Computed values

Within DFT (r2SCAN), the interface between largely disordered PbZr and amorphous Al2O3 (remark: a learned potential made the glass) is found to have a workfunction of the detached gate metal of 3.602 eV and a W_sep (unrelaxed) of 2.268 J/m^2.
Within DFT (r2SCAN), the interface between crystalline W3Mg and amorphous HfSiO4 (remark: a learned potential made the glass) is found to have a workfunction of the detached gate metal of 4.144 eV and a W_sep (unrelaxed) of 2.224 J/m^2.
the interface between largely disordered Zr3Ni and amorphous Al2O3, interfacial oxygen 4.5 nm⁻² was studied in DFT (r2SCAN) (remark: a learned potential made the glass), where its workfunction of the detached gate metal equals 3.459 eV.
Within DFT (r2SCAN), crystalline Ni on amorphous HfO2 with 2 O/nm² between them (remark: a learned potential made the glass) is found to have a workfunction of the detached gate metal of 5.442 eV and a W_sep (unrelaxed) of 1.898 J/m^2.
Pb3Mo on amorphous HfO2 was studied in DFT (r2SCAN) (remark: a learned potential made the glass), where its workfunction of the detached gate metal equals 3.886 eV and its W_sep (unrelaxed) equals 0.379 J/m^2.
the interface between crystalline RuZn and amorphous ZrO2, interfacial oxygen 2 nm⁻² was studied in DFT (r2SCAN) (remark: a learned potential made the glass), where its workfunction of the detached gate metal equals 5.236 eV and its W_sep (unrelaxed) equals 1.670 J/m^2.
Within DFT (r2SCAN), the interface between crystalline Nb3ScN4 and amorphous HfO2, interfacial oxygen 7 nm⁻² (remark: a learned potential made the glass) is found to have a workfunction of the detached gate metal of 5.564 eV.
the interface between crystalline Ni3Ti and amorphous HfSiO4, interfacial oxygen 2 nm⁻² was studied in DFT (r2SCAN) (remark: a learned potential made the glass), where its workfunction of the detached gate metal equals 4.386 eV and its W_sep (unrelaxed) equals 2.355 J/m^2.
the interface between Hf3Ba and amorphous Al2O3 was studied in DFT (r2SCAN) (remark: a learned potential made the glass), where its workfunction of the detached gate metal equals 2.341 eV and its W_sep (unrelaxed) equals 2.149 J/m^2.
the interface between largely disordered BaY and amorphous Al2O3, interfacial oxygen 2 nm⁻² was studied in DFT (r2SCAN) (remark: a learned potential made the glass), where its workfunction of the detached gate metal equals 2.629 eV and its W_sep (unrelaxed) equals 3.114 J/m^2.
Within DFT (r2SCAN), the interface between Ru3Cu and amorphous Al2O3 (remark: a learned potential made the glass) is found to have a workfunction of the detached gate metal of 4.394 eV and a W_sep (unrelaxed) of 1.504 J/m^2.
the interface between Pt3Tc and amorphous Al2O3 was studied in DFT (r2SCAN) (remark: a learned potential made the glass), where its workfunction of the detached gate metal equals 5.051 eV and its W_sep (unrelaxed) equals 1.635 J/m^2.
Within DFT (r2SCAN), the interface between largely disordered TlW and amorphous ZrO2, interfacial oxygen 2 nm⁻² (remark: a learned potential made the glass) is found to have a workfunction of the detached gate metal of 4.497 eV and a W_sep (unrelaxed) of 1.639 J/m^2.
Nb3Ag on amorphous HfO2 was studied in DFT (r2SCAN) (remark: a learned potential made the glass), where its workfunction of the detached gate metal equals 3.863 eV and its W_sep (unrelaxed) equals 1.888 J/m^2.
the interface between Ru3Ni and amorphous ZrO2 was studied in DFT (r2SCAN) (remark: a learned potential made the glass), where its workfunction of the detached gate metal equals 4.571 eV and its W_sep (unrelaxed) equals 1.960 J/m^2.
Within DFT (r2SCAN), AlW on amorphous Al2O3 (remark: a learned potential made the glass) is found to have a workfunction of the detached gate metal of 4.224 eV and a W_sep (unrelaxed) of 1.691 J/m^2.
the interface between crystalline Ir3Au and amorphous Al2O3 was studied in DFT (r2SCAN) (remark: a learned potential made the glass), where its workfunction of the detached gate metal equals 5.484 eV and its W_sep (unrelaxed) equals 0.996 J/m^2.
the interface between Pt and amorphous HfSiO4 was studied in DFT (r2SCAN) (remark: a learned potential made the glass), where its workfunction of the detached gate metal equals 5.330 eV and its W_sep (unrelaxed) equals 0.649 J/m^2.
Within DFT (r2SCAN), Sn3Pt on amorphous HfO2 (remark: a learned potential made the glass) is found to have a workfunction of the detached gate metal of 4.233 eV and a W_sep (unrelaxed) of 0.486 J/m^2.
the interface between Pb3Ir and amorphous ZrO2 was studied in DFT (r2SCAN) (remark: a learned potential made the glass), where its workfunction of the detached gate metal equals 3.867 eV and its W_sep (unrelaxed) equals 0.216 J/m^2.
Within DFT (r2SCAN), the interface between crystalline Zr3TaN4 and amorphous Al2O3, interfacial oxygen 4.5 nm⁻² (remark: a learned potential made the glass) is found to have a workfunction of the detached gate metal of 5.349 eV.
the interface between largely disordered CdTi and amorphous HfO2, interfacial oxygen 4.5 nm⁻² was studied in DFT (r2SCAN) (remark: a learned potential made the glass), where its workfunction of the detached gate metal equals 3.980 eV.
Within DFT (r2SCAN), the interface between largely disordered Ba3Al and amorphous HfO2, interfacial oxygen 4.5 nm⁻² (remark: a learned potential made the glass) is found to have a workfunction of the detached gate metal of 2.624 eV.
Within DFT (r2SCAN), the interface between crystalline W3VN4 and amorphous HfO2, interfacial oxygen 4.5 nm⁻² (remark: a learned potential made the glass) is found to have a workfunction of the detached gate metal of 5.980 eV.
Within DFT (r2SCAN), the interface between W3Mg and amorphous Al2O3 (remark: a learned potential made the glass) is found to have a workfunction of the detached gate metal of 3.470 eV and a W_sep (unrelaxed) of 1.987 J/m^2.
Within DFT (r2SCAN), crystalline MoAlN2 on amorphous HfO2 with 7 O/nm² between them (remark: a learned potential made the glass) is found to have a workfunction of the detached gate metal of 5.082 eV.
Within DFT (r2SCAN), the interface between crystalline CrIr and amorphous Al2O3 (remark: a learned potential made the glass) is found to have a workfunction of the detached gate metal of 4.961 eV and a W_sep (unrelaxed) of 2.236 J/m^2.
Within DFT (r2SCAN), the interface between crystalline Ta3MoN4 and amorphous HfSiO4 (remark: a learned potential made the glass) is found to have a workfunction of the detached gate metal of 5.155 eV and a W_sep (unrelaxed) of 0.928 J/m^2.
Within DFT (r2SCAN), the interface between crystalline Tc3Ta and amorphous Al2O3, interfacial oxygen 7 nm⁻² (remark: a learned potential made the glass) is found to have a workfunction of the detached gate metal of 5.144 eV and a W_sep (unrelaxed) of 1.976 J/m^2.
the interface between crystalline Re3Hf and amorphous ZrO2 was studied in DFT (r2SCAN) (remark: a learned potential made the glass), where its workfunction of the detached gate metal equals 4.265 eV and its W_sep (unrelaxed) equals 3.840 J/m^2.
the interface between Cd and amorphous HfSiO4 was studied in DFT (r2SCAN) (remark: a learned potential made the glass), where its workfunction of the detached gate metal equals 3.826 eV and its W_sep (unrelaxed) equals 0.290 J/m^2.
Within DFT (r2SCAN), crystalline Zr3ScC4 on amorphous Al2O3 with 2 O/nm² between them (remark: a learned potential made the glass) is found to have a workfunction of the detached gate metal of 4.384 eV and a W_sep (unrelaxed) of 3.404 J/m^2.